* As4 Nb2 P3 Sb1 Ta2 (space group No. 8), -0.5% (010) biaxial strain: SevenNet-l3i5 (machine-learned potential) energy relative to the unstrained cell 0.662 meV/atom, mean in-plane stress, positive in tension -1.178 GPa
* TiVCo2Si2 (titanium vanadium cobalt silicide) (space group No. 31), -1.5% (001) biaxial strain: PET-MAD-S 1.6 (machine-learned potential) energy relative to the unstrained cell 5.799 meV/atom, mean in-plane stress, positive in tension -5.166 GPa
* HfTa5C6 (space group C2/m), +2.25% shear strain between [010] and [001]: SevenNet-0 (machine-learned potential) energy relative to the unstrained cell 2.371 meV/atom, shear stress 2.950 GPa
* ordered NaCl0.8Br0.2 (space group No. 166), ε_biax = -2.25% in the (0001) plane, all other strains zero: DFT-PBEsol energy relative to the unstrained cell 5.745 meV/atom, mean in-plane stress, positive in tension -1.493 GPa
* AlBN2 (space group R3m), +1% biaxial strain in the (0001) plane: DFT-PBEsol energy relative to the unstrained cell 2.787 meV/atom, mean in-plane stress, positive in tension 5.570 GPa
* Mo3InTe3 (molybdenum indium telluride) (space group No. 176), -3% (0001) biaxial strain: PET-OMAD-S (machine-learned potential) energy relative to the unstrained cell 7.224 meV/atom, mean in-plane stress, positive in tension -1.720 GPa
* Pd3Nb2Se8 (space group Pbam), -3.6% biaxial strain in the (010) plane: MACE-MPA-0+D3(BJ) (machine-learned potential) energy relative to the unstrained cell 15.10 meV/atom, mean in-plane stress, positive in tension -2.941 GPa
* Mo3 Se2 Te6 W1 (space group No. 6), -0.5% (001) biaxial strain: rev-vdW-DF2 energy relative to the unstrained cell 0.675 meV/atom, mean in-plane stress, positive in tension -0.828 GPa
* Al1 As1 Ga1 Sb1 (space group No. 156), -1.6% (0001) biaxial strain: PET-OMat-S (machine-learned potential) energy relative to the unstrained cell 5.662 meV/atom, mean in-plane stress, positive in tension -2.155 GPa
* ordered Sn0.25Si0.75O2 (space group No. 65), +2.4% axial strain along [100] at fixed cross-section: SCAN energy relative to the unstrained cell 8.180 meV/atom, uniaxial stress, positive in tension 12.70 GPa
* Pb3 S2 Se1 (space group No. 139), +1% (001) biaxial strain: PET-OMat-S (machine-learned potential) energy relative to the unstrained cell 2.204 meV/atom, mean in-plane stress, positive in tension 1.228 GPa
* Zn6MoWN8 (zinc molybdenum tungsten nitride) (space group No. 6), +0.5% (010) biaxial strain: MACE-MPA-0 (machine-learned potential) energy relative to the unstrained cell 0.442 meV/atom, mean in-plane stress, positive in tension 1.122 GPa
* AuCuIn2O4 (gold copper indium oxide) (space group No. 12), uniaxially strained by -0.8% along [100]: MACE-MPA-0+D3(BJ) (machine-learned potential) energy relative to the unstrained cell 0.468 meV/atom, uniaxial stress, positive in tension -1.264 GPa
* 2H-CuInO2 (space group No. 194), under +1.2% shear between [11-20] and [0001]: DFT-PBE energy relative to the unstrained cell 0.131 meV/atom, shear stress 0.225 GPa
* ordered Hg0.5Zn0.5S (space group No. 186), under +4.5% shear between [1-100] and [0001]: Stillinger-Weber (force field) energy relative to the unstrained cell 3.171 meV/atom, shear stress 0.995 GPa
* ordered Ge1.5Si1.5N4 (space group No. 5), under +3% shear between [010] and [001]: PET-OMAD-S (machine-learned potential) energy relative to the unstrained cell 5.066 meV/atom, shear stress 5.190 GPa